Calculated properties

Ru-Rh compound RuRh in P-6m2, (10-10) facet; r2SCAN; surface energy 2.78 J/m2
Hf-Zr-Rh compound HfZr2Rh3 in Immm, (001) facet; r2SCAN; surface energy 1.63 J/m2